According to HSE, S substituting for As (site 2 of 5) in Ga4Al2As5Sb in P1 (1 in 10) has a calculated maximum bandgap in the neighbourhood of the Fermi energy of 0.934 eV and a calculated energy gap between occupied and unoccupied states of 0.000 eV.
According to r²SCAN, the ZrMo₃C₂N₂ (010) surface in C2/m, no. 12 (t_film = 7.4 Å) has a DOS within ~0.2 eV of EF of 0.437 states/eV per atom.
According to r²SCAN, the Ti₂TaMo₃ (112̄0) surface in P3m1, no. 156 (t_film = 4.5 Å) has a WF of 4.56 eV.
According to HSE, the Geᵢ[0] defect in Rh₂Zn₄GeSi in P6̄m2, no. 187 (32-atom supercell, elemental reference states) (remark: doubtful: it includes the strain energy of another functional's geometry) has a formation enthalpy of 2.18 eV.
At the r²SCAN level, the Zn_Mn defect in SrMn₂F₆ in C2/m, no. 12 (1 in every 8 substituted) (remark: not the ground state) shows a unit-cell edge length a of 10.69 Å, a b-axis lattice constant of 4.072 Å, a unit-cell edge length c of 7.463 Å, an avg. dopant–NN distance (6 neighbors) of 2.049 Å and a ΔV/V (per-atom volumes) of -0.880 %.
At the HISS+SOC level, a (100)-oriented surface of RbIO₃ (rubidium iodate) in Pmn2₁, no. 31 (t_film = 12.6 Å) shows a conduction band minimum below the vacuum level of 2.08 eV.
At the GGA-PBEsol level, HgZnTe2 in Pmn21 shows a heat of formation of -0.26 eV atom⁻¹.
According to r²SCAN, the Nᵢ[0] defect in Ti₂CrCN₂ in Immm, no. 71 (30 atoms per supercell) has a greatest distance moved by any host atom of 0.531 Å.
According to GGA-PBEsol, CaB2C2 in I4/mcm has a B0 of 142 GPa.
At the WC level, WSi₃O₈ in C222, no. 21 shows a DOS within ~0.4 eV of EF of 0.462 states/eV per atom.
According to HISS, the Ca₆O₅F (010) surface in C2/m, no. 12 (t_film = 10.1 Å) has a calculated band-gap energy of 0.00 eV.
According to r²SCAN+rVV10, the V_Cu[0] defect (4-fold site) in MnCu₂O₅ in C2/m, no. 12 (32 atoms per supercell) has a DOS within ~0.4 eV of EF of 0.329 states/eV per atom, a spin polarisation of the electronic states near the Fermi level of 13.50 %, a net μ_spin per cell of 5.181 Bohr magnetons and a max. atomic spin moment ms of 0.676 Bohr magnetons.
According to HSE, the Ti₅Mo (001) surface in P1̄, no. 2 (t_film = 19.8 Å) (remark: doubtful: it includes the strain energy of another functional's geometry) has an E_surf of 2.06 J/m2.
At the rVV10 level, SiBiTe₃ in R3̄, no. 148 shows an elastic stiffness c13 of 15.81 GPa, an elastic stiffness c33 of 29.77 GPa, an elastic stiffness c44 of 12.47 GPa and a Poisson's ratio from the Hill-averaged bulk and shear moduli of 0.279.
According to HSE, the N_O defect in Ba₄In₂O in P2₁/m, no. 11 (1 in every 4 substituted) has a DOS within ~0.4 eV of EF of 0.610 states/eV per atom.
According to HISS, an atomically thin sheet of MoSn₄S₁₀ in C2/m, no. 12 (2L) has a magnetic moment of 0.13 μB per atom.
At the LC-ωPBE level, the C_Ge defect in hexagonal-diamond germanium in P6₃/mmc, no. 194 (1 in every 48 substituted) (remark: doubtful) shows a calculated maximum bandgap in the neighbourhood of the Fermi energy of 4.514 eV and a calculated energy gap between occupied and unoccupied states of 4.514 eV.
At the MACE-MPA-0+D3(BJ) (machine-learned potential) level, Ca₂LaInS₄ in P2/m, no. 10 shows a Debye temperature ΘD from the average sound velocity of 289.0 K.
At the r²SCAN level, the In₃Ga₂P₅ (100) surface in C2, no. 5 (t_film = 4.5 Å) shows a conduction band minimum below the vacuum level of 4.38 eV.
At the r²SCAN level, RhAgTe₄ in P2/m, no. 10 shows an atomic volume of 27.1 Å^3/atom.
At the BEEF-vdW level, a (112̄0) surface slab of Ba₃Au (≈14 Å thick, Au → Cu substitution at the outermost Au sites) shows a DOS within ~0.2 eV of EF of 1.290 states/eV per atom.
At the r²SCAN level, MnAgIn₂SeS₃ in Cm, no. 8 shows a magnetic moment of 0.54 μB per atom.
According to r²SCAN, the O_N defect (site 2 of 2) in Zr₃Ti₂TaN₆ in C2/m, no. 12 (1 in every 18 substituted) has a unit-cell edge length a of 5.441 Å, a b-axis lattice constant of 9.431 Å, a unit-cell edge length c of 5.443 Å, an avg. dopant–NN distance (6 neighbors) of 2.327 Å and a ΔV/V (per-atom volumes) of 0.240 %.
According to rev-vdW-DF2, a sheet of Janus SnSSe in P3m1 (1 layer) (remark: doubtful) has an IP of 6.49 eV.